Computed values

Y₂HfAlN (#123) by r2SCAN → reflectance (450 nm) 54 %, reflectance (550 nm) 52 %, reflectance (633 nm) 54 %, reflectance (650 nm) 54 %
NaEuB₁₂ (#225) by r2SCAN → reflectance (450 nm) 29 %, reflectance (550 nm) 20 %, reflectance (633 nm) 16 %, reflectance (650 nm) 15 %
Y4ZrP5 (I4/mmm) by r2SCAN → reflectance (450 nm) 35 %, reflectance (550 nm) 37 %, reflectance (633 nm) 38 %, reflectance (650 nm) 37 %
PdAu₂Zn₄ (#65) by r2SCAN → reflectance (450 nm) 55 %, reflectance (550 nm) 75 %, reflectance (633 nm) 81 %, reflectance (650 nm) 81 %
Sc₄Ru₃Au (#123) by r2SCAN → reflectance (450 nm) 38 %, reflectance (550 nm) 44 %, reflectance (633 nm) 54 %, reflectance (650 nm) 55 %
TaNb₆In (#200) by r2SCAN → reflectance (450 nm) 58 %, reflectance (550 nm) 61 %, reflectance (633 nm) 62 %, reflectance (650 nm) 62 %
HgMnSe₂ (#166) by r2SCAN+rVV10 → reflectance (450 nm) 43 %, reflectance (550 nm) 44 %, reflectance (633 nm) 44 %, reflectance (650 nm) 44 %
Ni₅Pt (#123) by r2SCAN → reflectance (450 nm) 69 %, reflectance (550 nm) 68 %, reflectance (633 nm) 72 %, reflectance (650 nm) 73 %
Ca3RhSi3 (Cmcm) by r2SCAN → reflectance (450 nm) 43 %, reflectance (550 nm) 51 %, reflectance (633 nm) 47 %, reflectance (650 nm) 47 %
NiCu₂Al₃ (#123) by r2SCAN → reflectance (450 nm) 64 %, reflectance (550 nm) 64 %, reflectance (633 nm) 65 %, reflectance (650 nm) 65 %
AgZn₃ (#63) by r2SCAN → reflectance (450 nm) 76 %, reflectance (550 nm) 69 %, reflectance (633 nm) 62 %, reflectance (650 nm) 60 %
YPdPtAl (#164) by r2SCAN → reflectance (450 nm) 40 %, reflectance (550 nm) 48 %, reflectance (633 nm) 61 %, reflectance (650 nm) 63 %